compound  symmetry  system  theory  result  experimental value
ZnTlGaO₄ (112̄0)  R3m, No. 160  5.1 Å thick film  PBEsol  average nearest-neighbor distance 1.944 Å; separation of the film's two opposite outermost atomic planes 3.884 Å; min. internuclear distance 1.852 Å  -
magnesia  Fm3̄m, No. 225  -  LDA (VWN)  computed direct gap Eg,dir 4.376 eV  band gap 7.5 eV (cubic)
rutile germanium oxide (100)  P4₂/mnm, No. 136  6.7 Å thick film  LDA  E_vac − E_CBM 6.14 eV  -
MoRu  P6̄m2, No. 187  neutral antisite Ru on the Mo sublattice, +1.6% biaxial (0001) strain, 36-atom supercell, Mo-rich conditions  MACE-MPA-0 (machine-learned potential)  formation energy -0.60 eV  -
Hf₄CN₃  R3̄m, No. 166  P substitutional on N (site 1 of 2), substituted fraction x = 1/12  r²SCAN+rVV10  N(E) within ~0.4 eV of EF 0.232 states/eV per atom  -
SrAg₄AsSb  R3m, No. 160  neutral antisite As on the Sb sublattice, 28 atoms per supercell  PBEsol  N(E) within ~0.4 eV of EF 0.154 states/eV per atom  -
GeSiO4  P2  -  PBEsol  computed Eg 4.21 eV  -
MnSnSbAsO8  Cm  -  PBE  calculated density 4.877 g/cm3; average nearest-neighbor distance 1.847 Å; cell parameter a 8.548 Å; b-axis length 5.793 Å; c lattice constant 6.858 Å; β (conventional cell) 92.43 °  -